Calculated properties

Nb(110)/TiO2-terminated BaTiO3(001); r2SCAN+rVV10; film–substrate separation 1.81 angstrom
Fdd2 Au2O3(100) on P63/mmc WSe2(0001); r2SCAN+rVV10 with HSE06 band edges; valence-band offset (Au2O3 minus WSe2) -1.47 eV; conduction-band offset (Au2O3 minus WSe2) -0.38 eV
InxAl1−xAs (x = 0.4375)/GaAs1−xSbx (x = 0.375), strained to InP (001); HSE06 with spin–orbit coupling; conduction-band offset (GaAs0.625Sb0.375 minus In0.4375Al0.5625As) -0.216 eV; valence-band offset (In0.4375Al0.5625As minus GaAs0.625Sb0.375) -0.675 eV; calculated Eg(In0.4375Al0.5625As) 1.528 eV; calculated Eg(GaAs0.625Sb0.375) 0.637 eV
ML MoSSe (Se side down) on a ZrC(100) electrode; r2SCAN+rVV10; Wad (unrelaxed) 0.559 J m⁻²; vertical separation dz at the interface 3.13 angstrom; work function Φ of the contact 4.029 eV; vacuum level (VL) shift due to the added sheet 0.825 eV
SrCl2(110) with a Cu2CdGeTe4(110) overlayer; r2SCAN+rVV10; W_sep 0.32 J m⁻²; shortest interatomic distance across the interface 2.25 angstrom; interface dipole (ID) 1.17 eV
InP(111)B with a CsO(010) overlayer; r2SCAN+rVV10; W_sep 0.74 J m⁻²; shortest interatomic distance across the interface 2.11 angstrom; interface dipole (ID) -1.65 eV
HfRu/a-ZrO2 gate stack; r2SCAN with HSE06 band edges (remark: a learned potential made the glass; doubtful); p-type Schottky barrier height 4.038 eV
Re(10-10)/MgF2(101) stack; r2SCAN+rVV10 with HSE06 band edges (remark: this method failed a lab check: a barrier's change between two metals on one substrate); n-type Schottky barrier height 2.90 eV; p-type Schottky barrier height 6.73 eV